Calculated properties

[HSE06 with spin-orbit coupling] SrBi₃ [C2/m, no. 12]: HSE06 band gap including spin–orbit coupling = 0.00 eV, E_inv (HSE06, negative for inverted bands) = 0.03 eV, topologically nontrivial band gap calculated with HSE06 = 0.00 eV
[HSE06 with spin-orbit coupling] LuPtP [F-43m, no. 216]: HSE06 band gap including spin–orbit coupling = 0.30 eV, E_inv (HSE06, negative for inverted bands) = -0.96 eV, topologically nontrivial band gap calculated with HSE06 = 0.30 eV
[HSE06 with spin-orbit coupling] HgPo [Pnnm]: HSE06 band gap including spin–orbit coupling = 0.00 eV, E_inv (HSE06, negative for inverted bands) = -0.16 eV, topologically nontrivial band gap calculated with HSE06 = 0.00 eV
[HSE06 with spin-orbit coupling] K2BaBi2 [R-3m]: HSE06 band gap including spin–orbit coupling = 0.00 eV, E_inv (HSE06, negative for inverted bands) = -0.71 eV
[HSE06 with spin-orbit coupling] SrIn₂As₂ [P6₃/mmc, no. 194]: HSE06 band gap including spin–orbit coupling = 0.45 eV, E_inv (HSE06, negative for inverted bands) = 0.45 eV
[HSE06 with spin-orbit coupling] RaPb₂ [P-3m1, no. 164]: HSE06 band gap including spin–orbit coupling = 0.00 eV, E_inv (HSE06, negative for inverted bands) = -2.96 eV, topologically nontrivial band gap calculated with HSE06 = 0.00 eV
[HSE06 with spin-orbit coupling] LiMgNiBi [F-43m]: HSE06 band gap including spin–orbit coupling = 0.00 eV, E_inv (HSE06, negative for inverted bands) = -2.24 eV
[HSE06 with spin-orbit coupling] BaPb2 [Pnma]: HSE06 band gap including spin–orbit coupling = 0.20 eV, E_inv (HSE06, negative for inverted bands) = 0.70 eV, topologically nontrivial band gap calculated with HSE06 = 0.00 eV